Computed values

compound, space group, case, method, remark, result
body-centered cubic Mo, -, "single vacancy next to Zr at a substitutional site (V_Mo–Zr_Mo), in the lowest form on its migration path", r2SCAN meta-GGA, the same calculation in PBEsol missed its lab check, relaxation volume -0.4 Å³
amorphous Al2O3/amorphous InGaZnO4 heterostructure, -, O atom (bonded to 1 Al at 1.82 Å and 2 Ga at 1.84 to 1.89 Å; 0.3 Å into the amorphous InGaZnO4 from the interface) in a stack, r2SCAN ΔSCF on HSE06 geometries, atoms' shifts narrowly missed their lab check; one small model of the interface, core-level O 1s binding-energy shift (relative to the mean line inside the amorphous InGaZnO4) 0.05 eV
initially bare m-HfO2(-111) after adsorption of 6.9 HCl/nm², -, 1.31 nm² cell, HSE06//r2SCAN+rVV10, "a rebuilt layer, which a real surface needn't reach", highest occupied level of the slab (relative to vacuum) -8.60 eV; lowest unoccupied level of the slab (relative to vacuum) -3.65 eV
O absorbed interstitially just under the (111) surface of Pd, -, "1.7 O atoms/nm², most stable site 2.15 to 4.3 Å deep", rev-vdW-DF2, -, height of O above the clean surface's top atoms -3.72 Å; distance from O to the nearest Pd 1.95 Å; Bader charge of O -0.69 e
reaction Ti(N(CH3)2)2(CH3)Cl* → Ti(N(CH3)2)2Cl* + CH3* on Al-terminated Al3Ti(110), -, -, optB88-vdW//rev-vdW-DF2, this method puts whole depositions too far uphill, reaction energy (each species adsorbed separately) -0.11 eV
substitutional chlorine impurity (Cl_O) in an amorphous oxide of In and Ga in the atomic ratio 1:1, -, mean over sites, HSE06 hybrid DFT, a learned potential made the glass; not checked against measurements; the sites that gave a value needn't be typical, "reaction energy of filling the O vacancy (negative if favourable) (from ½Cl2, charge 0 when empty and +1 when filled, Fermi level at the conduction band minimum) -1.72 eV"
an antiparallel bilayer of PtSe2 in AbC AcB stacking, -, "sites lettered from the bottom, anions in capitals, doped by two symmetric gates, carriers at 300 K, atoms held fixed", rev-vdW-DF2 with spin-orbit coupling, not checked against measurements, share of the carriers on layer 1 from the bottom with 3×10¹³ holes per cm² 0.53; share of the carriers on layer 2 from the bottom with 3×10¹³ holes per cm² 0.47; share of the carriers on layer 1 from the bottom with 1×10¹³ holes per cm² 0.54; share of the carriers on layer 2 from the bottom with 1×10¹³ holes per cm² 0.46; share of the carriers on layer 1 from the bottom with 0.3×10¹³ holes per cm² 0.54; share of the carriers on layer 2 from the bottom with 0.3×10¹³ holes per cm² 0.46
clean W(110), -, "reaction Hf(OiPr)4 → C12H27HfO4* + H* (by C-H scission; Hf(OiPr)4 = tetraisopropoxohafnium) at a full inhibitor layer of acetic acid (bound by AcOH → C2H3O2* + ½ H2; 7.4 per nm²), 1.48 nm² cell", rev-vdW-DF2//r2SCAN+rVV10, "not checked against measurements; from a constrained structure, not a true saddle; the inhibitors move aside, over an unknown barrier", "transition-state energy (relative to the separated reactants) 3.76 eV; activation barrier (from the adsorbed state) 4.51 eV; shift of the transition-state energy by the inhibitor (inhibited less uninhibited surface, each at its best site) 6.53 eV"
Cu, Fm-3m, "Hf solute substituting for Cu at the edge dislocation with Burgers vector 1/2⟨110⟩, Burgers vector 1/2⟨110⟩, line along ⟨112⟩, glide plane (111), one defect per 8.7 Å of line", DFT (PBEsol), -, distance from Hf to its nearest atom (in the bulk) 2.6 Å; Löwdin charge of Hf (in the bulk) -0.68 e
clean Ru(0001), -, "tetrakis(dimethylamido)hafnium adsorbed on a full inhibitor layer of bis(dimethylamino)dimethylsilane (bound by SiMe2(NMe2)2 → SiC6H17N2* + ½ H2; 1.9 per nm²), less one molecule per cell,, 1.57 nm² cell", r2SCAN+rVV10, not checked against measurements, molecular adsorption energy (negative if bound) -1.20 eV
solution-phase reaction Si(OH)3(CH2CH3) + H2O → CH3(CH3) + Si(OH)4 (solvent: water), -, "undissociated molecules at 1 mol/L in pure water, no explicit solvent", ωB97M-V/SMD//B3LYP-D4, checked against only a few measurements, Gibbs energy of reaction at 25 °C -106.8 kJ/mol; electronic energy of reaction -96.1 kJ/mol
Lu-doped wurtzite GaN with Lu on 8.33% of cation sites, -, "(0001) film at +2% biaxial strain, one quasi-random Ga44Lu4N48 cell, single domain", DFT (PBEsol), not checked against measurements, elastic constant C11 284 GPa; elastic constant C12 104 GPa; elastic constant C13 94 GPa; elastic constant C33 288 GPa; elastic constant C44 88 GPa
"non-polar orthorhombic (Pbcn) HfO2 with Sr on 6.25% of the cation sites and compensating vacancies on 3.12% of the O sites, with the dopants filling adjacent cation planes in turn, normal to the polar phase's b axis", -, "stress-free, Hf30Sr2O62 cell", r2SCAN meta-GGA, not checked against measurements, energy relative to the polar Pca21 phase 68.3 meV per formula unit
amorphous In-Ga-Zn oxide (In:Ga:Zn = 2:2:1), -, "Zn atom (bonded to 4 O; 3.05 Å from the defect) at interstitial H (charge -1; as H on metal; nearest metals Ga at 1.6 Å, Ga at 2.4 Å, Zn at 2.5 Å, Zn at 3.0 Å and In at 3.5 Å)", HSE06 on r2SCAN geometries, such values missed their lab check; a learned potential made the glass; usually not the lowest form at this charge; includes a lasting rearrangement of the glass, quadrupole coupling C_Q of ⁶⁷Zn 13.6 MHz
tetragonal rutile SnO2, -, vanadium substitutional on Sn, HSE06 hybrid DFT, -, "distance from the V atom to its nearest neighbour, O (charge +1) 1.87 Å; displacement of the V atom from the lattice site (charge +1) 0.01 Å; distance from the V atom to its nearest neighbour, O (charge 0) 1.95 Å; displacement of the V atom from the lattice site (charge 0) 0.00 Å; distance from the V atom to its nearest neighbour, O (charge -1) 2.02 Å; displacement of the V atom from the lattice site (charge -1) 0.00 Å"
O dangling bond (backed by one Si) near the interface of SiO2 on Si0.75Ge0.25(001) strained to Si, -, "5.3 Å into the amorphous SiO2 from interface 1, total charge 0, reaction: O-H + H′2 → O-H′ + HH′", r2SCAN + transition-state theory with a kT/h prefactor, one path at one site in one model; the reactants have a lower arrangement; the same calculation in HSE06 missed its lab check, log10 of the zero-point-corrected forward rate per second (at 125 °C) -20.9; log10 of the zero-point-corrected forward rate per second (at 400 °C) -6.9
dissociative attachment process e + RhH(CO)4 → H + Rh(CO)4⁻ in the gas phase, -, -, B2GP-PLYP-D3(BJ)//ωB97X-D3(BJ), not checked against measurements, thermochemical threshold energy at 0 K -0.33 eV
amorphous Al2SiO5, -, "reaction Si-O + H2O → Si-OH + H-O of one molecule with one Si-O bond, at one 1.66 Å bond picked as typical, with the attacked Si bonded to 4 O, and the leaving O to 1 Si and 2 Al at angles of 106° and 116° to the bond", PBE0-D3(BJ) on r2SCAN+rVV10 geometries, not checked against measurements; a learned potential made the glass; other bonds change too; the search is unsure in glasses with a metal, energy of the molecule beside the bond before it reacts (relative to the free gas and the empty glass) -0.83 eV
CoAs2, Pnnm, "r2SCAN structure, axes c < a < b", HSE06 hybrid DFT, -, mean Fermi velocity 7.54 ×10⁵ m/s
cubic rocksalt (B1) Al0.75Sc0.25N with 4.17% boron substitution on the cation sublattice, -, "stress-free, one quasi-random Al34Sc12B2N48 cell", DFT (PBEsol), the same calculation in r2SCAN+rVV10 missed its lab check, energy relative to the wurtzite phase 93.2 meV per formula unit
"the aqueous conversion of [Hf(C2H4NO2)2(OH)2(H2O)] (pentagonal bipyramidal, singlet, ligand bound by 2 amine N and 2 carboxyl O) to [Hf(C2H4NO2)(C2H5NO2)(OH)3(H2O)] (capped octahedral, singlet, ligand bound by 1 amine N and 2 carboxyl O, protonated at amine N)", -, "balanced by liquid water; ligand, in any protonation state: glycinate", PBE0-D3(BJ)/SMD//B3LYP-D4 with no outer waters, not checked against measurements, standard Gibbs energy change at 25 °C 20.3 kJ/mol
"bare Cu(111) versus methylated amorphous SiO2 (a model of SiOCH), with 2.8 Si-CH3 and 1.4 OH per nm²", -, "initial uptake of trimethylaluminium with no inhibitor, precursor at 10 Pa", transition-state theory on optB88-vdW//r2SCAN+rVV10 (no better than guessing on published processes), "r2SCAN+rVV10 missed its lab check on sticking probabilities; first steps on ideal surfaces, not a film's selectivity; one patch of a glass that a learned potential made; the limits are for a further step that takes 1 s or no time; the slab may have a lower form; this approach missed its lab check on selectivity; uptake on Cu(111) may be too high", lower limit of log10 of the uptake rate on Cu(111) over that on SiOCH (150 °C) -8.7; lower limit of log10 of the uptake rate on Cu(111) over that on SiOCH (250 °C) -7.9; lower limit of log10 of the uptake rate on Cu(111) over that on SiOCH (350 °C) -7.1; upper limit of log10 of the uptake rate on Cu(111) over that on SiOCH (150 °C) 0.0; upper limit of log10 of the uptake rate on Cu(111) over that on SiOCH (250 °C) -0.1; upper limit of log10 of the uptake rate on Cu(111) over that on SiOCH (350 °C) -0.3
amorphous In-Zn oxide (In:Zn = 1:1), -, "In atom (neighbours O at 2.05, 2.06, 2.14, 2.23 and 2.25 Å; nearest metal Zn at 3.09 Å; 4.46 Å from the defect) at an O vacancy holding two H (charge +1; as two H on metals; the missing O was bonded to 2 In and 1 Zn; nearest metals Zn at 1.8 Å, In at 2.1 Å, In at 2.2 Å, In at 3.2 Å and In at 3.4 Å)", LAK on r2SCAN geometries, a learned potential made the glass; the structure isn't a minimum in HSE06; the isotropic part lacks core polarization; this form is never the stable one in HSE06, isotropic ¹¹⁵In hyperfine coupling -31.2 MHz; principal ¹¹⁵In hyperfine value (smallest in size) -30.2 MHz; principal ¹¹⁵In hyperfine value (middle in size) -31.5 MHz; principal ¹¹⁵In hyperfine value (largest in size) -32.0 MHz
dissociation of adsorbed CH2CH into adsorbed C2H2 and H on Co(0001), -, -, optB88-vdW//rev-vdW-DF2, the same calculation in rev-vdW-DF2 missed its lab check, activation barrier from the adsorbed reactant 0.25 eV